First-principles data

subsurface interstitial H under the Si-terminated tetragonal MoSi2(112) surface, 1.2 H atoms/nm², most stable site up to 2.15 Å deep by rev-vdW-DF2 -> largest displacement of a host atom 0.52 Å, strain energy of the host lattice 0.46 eV
transition state for diffusion of N into the ferromagnetic Co(0001) surface, 2.1 N atoms/nm², between its most stable site up to 2.15 Å deep and that 2.15 to 4.3 Å deep by rev-vdW-DF2 -> largest displacement of a host atom 0.28 Å, strain energy of the host lattice 1.32 eV
TS geometry for migration of atomic hydrogen into Cu(100), 1.7 H atoms/nm², between its most stable site on the surface and that up to 2.15 Å deep by rev-vdW-DF2 -> largest displacement of a host atom 0.37 Å, strain energy of the host lattice 0.25 eV
transition state of carbon in-diffusion at the Al–Co-terminated CoAl(110) surface, 1.5 C atoms/nm², between its most stable site on the surface and that up to 2.15 Å deep by rev-vdW-DF2 -> largest displacement of a host atom 0.67 Å, strain energy of the host lattice 1.27 eV
S_ad on the (0001) face of Ru, 1.7 S atoms/nm², most stable site by rev-vdW-DF2 -> largest displacement of a host atom 0.08 Å, strain energy of the host lattice 0.13 eV
subsurface interstitial B under the Al(111) surface, 2.0 B atoms/nm², most stable site 2.15 to 4.3 Å deep by rev-vdW-DF2 -> largest displacement of a host atom 0.16 Å, strain energy of the host lattice 0.41 eV
subsurface interstitial O under the Ni-terminated δ-Ni2Si(100) surface, axes b < a < c, the most weakly bound atom of an adsorbed layer of 5.7 O atoms/nm² (3 per cell), with the others left on the surface, most stable site up to 2.15 Å deep by rev-vdW-DF2 -> largest displacement of a host atom (in the cell, from all its O atoms together) 0.98 Å, strain energy of the host lattice (in the cell, from all its O atoms together) 2.63 eV
O incorporated interstitially just under the mixed Al–Ni termination of NiAl(110), 1.4 O atoms/nm², most stable site up to 2.15 Å deep by rev-vdW-DF2 -> largest displacement of a host atom 0.32 Å, strain energy of the host lattice 1.00 eV
subsurface interstitial Si under the Al/Sc-terminated Al3Sc(111) surface, 1.1 Si atoms/nm², most stable site up to 2.15 Å deep by rev-vdW-DF2 (remark: metastable, as a structure with a displaced host atom lies lower) -> largest displacement of a host atom 1.04 Å, strain energy of the host lattice 1.75 eV
transition-state structure for H diffusing into Mo3Si(110) (Si termination), 1.5 H atoms/nm², between its most stable site on the surface and that up to 2.15 Å deep by rev-vdW-DF2 -> largest displacement of a host atom 0.20 Å, strain energy of the host lattice 0.32 eV
H incorporated interstitially just under the mixed Ni–Si termination of NiSi(111), axes b < a < c, the most weakly bound atom of an adsorbed layer of 10.4 H atoms/nm² (8 per cell), with the others left on the surface, most stable site 2.15 to 4.3 Å deep by rev-vdW-DF2 -> largest displacement of a host atom (in the cell, from all its H atoms together) 0.51 Å, strain energy of the host lattice (in the cell, from all its H atoms together) 1.08 eV
transition state for diffusion of H into the Ru/Si-terminated CsCl-type RuSi(110) surface, the most weakly bound atom of an adsorbed layer of 9.6 H atoms/nm² (7 per cell), with the others left on the surface, between its most stable site on the surface and that up to 2.15 Å deep by rev-vdW-DF2 -> largest displacement of a host atom (in the cell, from all its H atoms together) 0.48 Å, strain energy of the host lattice (in the cell, from all its H atoms together) 0.76 eV
Si-terminated PtSi(011) with subsurface interstitial C, axes b < a < c, 1.3 C atoms/nm², most stable site up to 2.37 Å deep by rev-vdW-DF2 (remark: a host atom moved far off its site) -> largest displacement of a host atom 1.38 Å, strain energy of the host lattice 2.76 eV
Al-terminated RuAl(100) with subsurface interstitial N, 1.4 N atoms/nm², most stable site 2.15 to 4.3 Å deep by rev-vdW-DF2 -> largest displacement of a host atom 0.40 Å, strain energy of the host lattice 0.97 eV
interstitial nitrogen just below the molybdenum (110) surface, the most weakly bound atom of an adsorbed layer of 5.3 N atoms/nm² (3 per cell), with the others left on the surface, most stable site up to 2.15 Å deep by rev-vdW-DF2 -> largest displacement of a host atom (in the cell, from all its N atoms together) 0.69 Å, strain energy of the host lattice (in the cell, from all its N atoms together) 2.11 eV
subsurface chlorine occupying an interstitial position in Si-terminated C54-type TiSi2(111), axes a < b < c, 1.5 Cl atoms/nm², most stable site 2.15 to 4.3 Å deep by rev-vdW-DF2 (remark: the clean surface is partly reconstructed; metastable, as a structure with a displaced host atom lies over 1 eV lower) -> largest displacement of a host atom 1.19 Å, strain energy of the host lattice 3.03 eV
the transition state for diffusion of N into the Ir(111) surface, 1.7 N atoms/nm², between its most stable site on the surface and that up to 2.15 Å deep by rev-vdW-DF2 -> largest displacement of a host atom 0.36 Å, strain energy of the host lattice 1.67 eV
Si-terminated TaSi2(10-12) with subsurface interstitial O, 1.0 O atoms/nm², most stable site up to 2.15 Å deep by rev-vdW-DF2 -> largest displacement of a host atom 0.95 Å, strain energy of the host lattice 1.40 eV
transition-state structure for C diffusing into CoSi2(111) (Si termination), 2.0 C atoms/nm², between its most stable site on the surface and that up to 2.58 Å deep by rev-vdW-DF2 -> largest displacement of a host atom 0.49 Å, strain energy of the host lattice 0.99 eV